First-principles data

With DFT-r2SCAN, we obtain for HfO2: polar orthorhombic HfO2 with 4 C and 1 N added, and 3 O removed, in charge state +1, structure 6e3ebc an energy relative to the initial configuration of -7.03 eV. Calculations on MgO: MgO with 2 B and 1 C added, and 1 Mg removed, in charge state −2, structure f09da8 with PBEsol yield an energy relative to the initial configuration of -2.99 eV. With PBEsol, we obtain for Si: silicon with 3 C and 2 N added, structure 0bda83 an energy relative to the initial configuration of -4.62 eV. With PBEsol, we obtain for BN: monolayer hexagonal BN with 3 Si added, structure adcbe6 an energy relative to the initial configuration of -0.88 eV. Calculations on Ge: germanium with 2 O and 1 Si added, structure 98b30d with PBEsol yield an energy relative to the initial configuration of 0.02 eV. With DFT-r2SCAN, we obtain for GaN: GaN with 2 Mg added, and 2 Ga and 1 N removed, in charge state −1, structure 9c34e3 an energy relative to the initial configuration of -0.88 eV. With PBEsol, we obtain for Al2O3: the α-Al2O3(0001) surface with 2 F, 2 O and 2 H added, structure 160831 an energy relative to the initial configuration of -5.43 eV. With PBEsol, we obtain for MoS2: monolayer MoS2 with 1 H added and 3 Mo removed, structure 227b28 an energy relative to the initial configuration of -2.62 eV. With PBEsol, we obtain for In2O3: In2O3 with 1 Al, 1 N and 2 H added, and 1 In removed, in charge state −1, structure c5e08f an energy relative to the initial configuration of -4.49 eV. Calculations on Ru: the Ru(0001) surface with 1 C, 1 Ru and 3 H added, structure 95068c with DFT-r2SCAN yield an energy relative to the initial configuration of -0.20 eV. Calculations on SiO2: α-quartz with 1 C, 1 Na and 1 O added, in charge state +1, structure 7fecce with DFT-r2SCAN yield an energy relative to the initial configuration of -0.11 eV. Calculations on SiC: 4H-SiC with 2 Al and 1 C added, and 3 Si removed, in charge state −2, structure f1a69f with DFT-r2SCAN yield an energy relative to the initial configuration of -0.02 eV. With DFT-r2SCAN, we obtain for InSe: monolayer InSe with 2 O and 1 H added, and 1 In and 1 Se removed, structure b2472d an energy relative to the initial configuration of -0.38 eV. With PBEsol, we obtain for ZrO2: monoclinic ZrO2 with 2 H added, structure 0af70b an energy relative to the initial configuration of -1.37 eV. Calculations on GaSb: GaSb with 2 Si added, and 1 Ga and 2 Sb removed, in charge state −2, structure 02570c with PBEsol yield an energy relative to the initial configuration of -0.02 eV. Calculations on Cu: the Cu(111) surface with 3 O and 3 H added, structure d43ec9 with PBEsol yield an energy relative to the initial configuration of -3.82 eV. Calculations on TiN: the TiN(001) surface with 3 O added, structure 0df35a with PBEsol yield an energy relative to the initial configuration of -2.29 eV.